Compound, Symmetry, Theory, DOS at EF [per eV per atom]
Hf6FeSn2, P-62m, DFT-r2SCAN, 0.73
Ca3Ni4Zn4, "I-43m, No. 217", DFT-r2SCAN, 0.74
Zr3Ti2TaN6, "C2/m, No. 12", DFT-r2SCAN, 0.40
Ca2AgGa4Al3, "P-4m2, No. 115", DFT-r2SCAN, 0.22
Cu2PdTe6, P-31m, r2SCAN+rVV10, 0.49
TaNi5Cu2, I4/mmm, DFT-r2SCAN, 0.49
Pt6Bi2P, "C2/m, No. 12", DFT-r2SCAN, 0.68
SrY5Zn6, "Cmmm, No. 65", DFT-r2SCAN, 0.73
PdI2Br, "Pmmn, No. 59", r2SCAN+rVV10, 0.74
RbV2Br6, "C2/m, No. 12", r2SCAN+U+rVV10, 0.41
Gd2Co7-type Th2Co7, -, DFT-r2SCAN, 1.04
CaCo4Sn2Ge4, "I-42m, No. 121", DFT-r2SCAN, 0.38
Sc4NiIrCu2, "R-3m, No. 166", DFT-r2SCAN, 0.57
Sr2PdZn3Ge4, "P-4m2, No. 115", DFT-r2SCAN, 0.32
LaCuZn, "C2/m, No. 12", DFT-r2SCAN, 0.54
V6Mo5Cr, Cmmm, DFT-r2SCAN, 0.62
MnGaGe, "I4/mmm, No. 139", DFT-r2SCAN, 0.53
LaNi4Sn12, "Im-3, No. 204", DFT-r2SCAN, 0.40
SrCa2Ge4, "Immm, No. 71", DFT-r2SCAN, 0.37
BaSr2LaPt, "P4/mmm, No. 123", DFT-r2SCAN, 0.78
MgMn2Pt9, "P4/mmm, No. 123", DFT-r2SCAN, 0.77
BaSrIrCu, R3m, r2SCAN+rVV10, 0.39
W2Pd3Pt, "Pmm2, No. 25", DFT-r2SCAN, 0.54
CaMn3Ge2, "P6_3/mmc, No. 194", DFT-r2SCAN, 0.46